Computed values

Y$_3$Cu$_4$As$_4$O$_2$ (I4/mmm)
functional: DFT-r2SCAN
B$_0$: 95 GPa

La2Ni3Zn2 (C2/m)
functional: DFT-r2SCAN
B$_0$: 82 GPa

Hf$_4$Se (I$\bar{4}$2d)
functional: DFT-r2SCAN
B$_0$: 121 GPa

Ca$_2$TaNbN$_4$ (P2/m)
functional: DFT-r2SCAN
B$_0$: 209 GPa

RbNaPtP$_2$ (Cmcm)
functional: DFT-r2SCAN
B$_0$: 31 GPa

LaIrIn2Te (P4/mmm)
functional: r²SCAN+rVV10
B$_0$: 75 GPa

Fe$_3$B$_7$O$_{14}$ (Cc)
functional: r²SCAN+U
B$_0$: 144 GPa

SrInGa (C2/m)
functional: DFT-r2SCAN
B$_0$: 43 GPa